We ran r2SCAN meta-GGA on rock-salt TiN (space group Fm-3m) and found that its electrical resistivity of a square nanowire 8 nm wide at 300 K (r2SCAN, with any SOC correction) is 21.1 uOhm cm, its r2SCAN Drude scattering time τ of electrons at 300 K, including any SOC correction is 4.8 fs, its electrical resistivity due to phonon scattering at 77 K in the Ziman approximation, using r2SCAN with any correction for spin-orbit interaction is 1.19 uOhm cm, its unscreened plasma frequency (r2SCAN, spin-orbit corrected where applicable) is 7.86 eV, its phonon-limited (1/ρ)(dρ/dT) at T = 300 K is 0.435 % per K and its r2SCAN electrical resistivity anisotropy ratio (max/min, including any SOC correction) is 1.00. When scandium monogermanide (space group Cmcm) is calculated with anisotropic Eliashberg theory in r2SCAN, the anisotropic Eliashberg Tc with the r2SCAN functional (incl. SOC correction, if any) is 0.0 K. We ran r2SCAN+rVV10 on BaSrAuAs (space group F-43m) (temperature: 300) and found that its c-axis phonon thermal conductivity κph at T = 300 K (Boltzmann transport equation, r²SCAN meta-GGA) is 0.97 W m⁻¹ K⁻¹. We ran r2SCAN+rVV10 on the (114) surface of KVCl6 (space group I-4) (remark: perhaps lowered by a distortion) and found that its γ_surf is 0.19 J/m².